Simulation summary

cubic ordered EuCd0.5Zn0.5 (Fm-3m, No. 225); DFT-r2SCAN; volume 27.9 Å³/atom
orthorhombic FeCrF6 (Imma, No. 74); r2SCAN+U; volume 16.9 Å³/atom